Task: estimate the PET-MAD-S 1.6 (machine-learned potential) result for SnGeSi5C (I-4).
Answer: volume per atom 19 Å³/atom

Task: estimate the DFT-PBEsol result for the Al_Hg defect (site 1 of 2) in Hg2CuBS4 (I-4) (on 1 of 8 sublattice sites).
Answer: computed largest E_g near the Fermi energy 0.295 eV and computed electronic gap between occupied and empty levels 0.000 eV

Q: What does DFT-r2SCAN give for the neutral V_Ni defect (site 4 of 4) in Ni4Pd3Co (Pm) (32-atom cell, μ_i = μ_i(pure element))?
A: The formation energy E_f is 1.2 eV.

Q: What does DFT-HSE06 give for Cu4Mg2SiGeSe8 (Amm2)?
A: The ΔE_f is -0.7 eV per atom.

Q: What does DFT-r2SCAN give for the neutral V_As defect (site 1 of 2) in HfMnAs2O8 (I-4m2) (36-atom host supercell) (remark: not the ground state)?
A: The average displacement of first-nearest-neighbor atoms away from the defect site is 0.062 Å and the maximum host-atom displacement Δr_max is 0.869 Å.

Q: What does HISS give for P substituting for S in K2Li2SSe (P4mm) (1 in 4)?
A: The computed largest E_g near the Fermi energy is 1.733 eV, the computed electronic gap between occupied and empty levels is 1.509 eV, the total magnetization of the cell is 1 Bohr magnetons and the largest on-site spin moment is 0.526 Bohr magnetons.

Task: estimate the WC result for a (100)-oriented surface of Cd5STe4 (Imm2) (t_film = 4.5 Å).
Answer: VBM depth below vacuum 5.5 eV

Task: estimate the PBEsol+DMFT result for PtNi12Sb3 (P4/mmm).
Answer: largest screened d-shell local moment in the paramagnetic phase 0.272 Bohr magnetons and max. instantaneous d moment 1.057 Bohr magnetons

Task: estimate the DFT-r2SCAN result for the Sn_In defect in InAg2AuLa4 (R-3m) (on 1 of 4 sublattice sites).
Answer: lattice parameter along the a axis 5.432 Å, c-axis lattice parameter 26.52 Å, mean dopant-site bond length (CN = 14) 3.554 Å and change in average atomic volume -0.045 %

Q: What does DFT-PBEsol give for CaSrCsO6I (R3)?
A: The arithmetic mean of the Voigt and Reuss shear moduli is 26.95 GPa, the Young's modulus (Voigt–Reuss–Hill average) is 71.69 GPa, the C11 is 116.0 GPa, the C12 is 57.91 GPa, the C13 is 46.83 GPa and the C33 is 101.4 GPa.

Task: estimate the DFT-r2SCAN result for the (110) surface of SrHfPd2 (P4/mmm) (9.6 Å film).
Answer: surface energy σ 0.9 J/m^2

Task: estimate the DFT-PBEsol result for GaAl7Ca2 (C222).
Answer: ΔE_f -0.2 eV per atom

Q: What does rev-vdW-DF2 give for a (11-20) film of Cs3K2AuAs2 (about 9 Å thick (on the ordered crystal's own axes), with Cu for the outermost Au)?
A: The electron affinity (EA) is 2.5 eV.

Q: What does DFT-PBEsol give for RbCs3Te2Cl8Br4 (P-4m2)?
A: The ΔE_f is -1.3 eV per atom.

Q: What does DFT-PBEsol give for Sn substituting for Ga (site 1 of 3) in La2Pt3InGa4 (C222) (1 in 12)?
A: The substitution energy is 0.2 eV.

Task: estimate the DFT-HSE06 result for a (100)-oriented surface of HfBa2S2Se2 (I4/mmm) (t_film = 4.9 Å).
Answer: VBM depth below vacuum 5.3 eV

Task: estimate the DFT-r2SCAN result for a (11-20)-oriented surface of GaAgSc (P63/mmc) (t_film = 8.9 Å).
Answer: E_vac − E_F 4.2 eV

Q: What does DFT-r2SCAN give for a (100)-oriented surface of Sn2Ni3Sb (Cmcm) (t_film = 5.9 Å)?
A: The E_vac − E_F is 4.5 eV.

Q: What does DFT-r2SCAN give for Ni3Fe3Mn (R3m)?
A: The D(E) averaged from about 0.4 eV below to about 0.4 eV above E_F is 0.869 states/eV per atom, the spin polarization near the Fermi level is -62.21 % and the largest on-site spin moment is 3.369 Bohr magnetons.

Q: What does DFT-PBEsol give for a (10-10)-oriented surface of Ti6N2O (P-31m) (t_film = 8.9 Å)?
A: The E_vac − E_F is 3.2 eV.

Q: What does DFT-HSE06 give for a (001)-oriented surface of rocksalt SrS (Fm-3m) (t_film = 17.9 Å)?
A: The electron affinity (EA) is 1.7 eV.

Q: What does DFT-r2SCAN give for NiCo5 (Pm)?
A: The reflectivity at 589 nm is 68.41 %, the refractive index n (λ = 589 nm) is 3.518 and the refractive index n (λ = 193 nm) is 1.263.

Q: What does DFT-r2SCAN give for a (110)-oriented surface of PdPt4Ti5 (P4/mmm) (t_film = 7.9 Å)?
A: The computed E_gap is 0.0 eV.

Task: estimate the PET-MAD-S 1.6 (machine-learned potential) result for a (100)-oriented surface of LaBaSi2 (Cmcm) (t_film = 11.4 Å).
Answer: surface energy σ 1.0 J/m^2